Simulation summary

Within r²SCAN+SOC, the Ag1 Pd2 Zn6(10$\bar{1}$0) surface (No. 189) (d$_{slab}$ = 19.2 Å) (remark: doubtful: it includes the strain energy of another functional's geometry) is found to have a γ$_{surf}$ of 1.2 J m⁻².